- HfTi2C2Bi2 (No. 166): r2SCAN density 9.32 g/cm³, energy above competing phases -19 meV/atom, cohesive energy 5.80 eV/atom, states at Fermi level 0.29 per eV per atom
- Nb6IrSn (No. 200): r2SCAN density 10.13 g/cm³, energy above competing phases 46 meV/atom, cohesive energy 6.43 eV/atom, states at Fermi level 1.01 per eV per atom
- CuZnP (No. 216): PBEsol density 6.08 g/cm³, energy above competing phases 74 meV/atom, states at Fermi level 0.05 per eV per atom
- MgNi5P2 (No. 71): r2SCAN density 6.53 g/cm³, energy above competing phases 27 meV/atom, cohesive energy 4.46 eV/atom, states at Fermi level 0.59 per eV per atom
- Rb2ZnSnO4 (No. 29): r2SCAN density 4.85 g/cm³, energy above competing phases 36 meV/atom, cohesive energy 3.87 eV/atom
- WSiO5 (No. 85): r2SCAN density 5.77 g/cm³, energy above competing phases 25 meV/atom, cohesive energy 6.43 eV/atom
- CsRbCd2Cl6 (No. 31): r²SCAN+rVV10 density 3.90 g/cm³, energy above competing phases 11 meV/atom, cohesive energy 3.03 eV/atom
- ZnBe2S3 (Cmc21): r²SCAN+rVV10 density 3.13 g/cm³, energy above competing phases 12 meV/atom, cohesive energy 4.25 eV/atom
- Bi11MnO11(SO3)6F (No. 1): r2SCAN density 7.42 g/cm³, energy above competing phases 105 meV/atom, cohesive energy 4.07 eV/atom
- NaGaAlAsTe2 (No. 25): r²SCAN+rVV10 density 4.54 g/cm³, energy above competing phases 66 meV/atom, cohesive energy 3.28 eV/atom
- AgSCN (C2/c): r2SCAN density 3.85 g/cm³, energy above competing phases 268 meV/atom, cohesive energy 4.34 eV/atom [expt.: density = 4 g/cm³]
- K2CaSi4O10 (P-1): r²SCAN+rVV10 density 2.56 g/cm³, energy above competing phases 2 meV/atom, cohesive energy 6.04 eV/atom